Calculated properties

Q: What does RPBE + defect scattering theory give for the ($\mathrm{C_{i}}$ + $\mathrm{v_{Sc}}$) complex in Al$_{2}$Sc (space group No. 227) (remark: not checked against measurements; a host atom left its site as it relaxed; only metastable, as the same atoms are lower as a pair)?
A: The residual resistivity in the dilute limit is 57.2 μΩ cm per at.%.